First-principles data

## ceria (cerium dioxide) (space group #225), Ru replacing Ce
HSE06 hybrid DFT results
distance from the Ru atom to its nearest neighbour, O (charge -3): 1.93 Å
displacement of the Ru atom from the lattice site (charge -3): 1.03 Å

## Pb₂ZrTiO₆ (PZT 50/50) (space group #160), Ru replacing Zr
r2SCAN meta-GGA results
distance from the Ru atom to its nearest neighbour, O (charge -2): 2.09 Å
displacement of the Ru atom from the lattice site (charge -2): 0.21 Å
distance from the Ru atom to its nearest neighbour, O (charge -4): 2.10 Å
displacement of the Ru atom from the lattice site (charge -4): 0.74 Å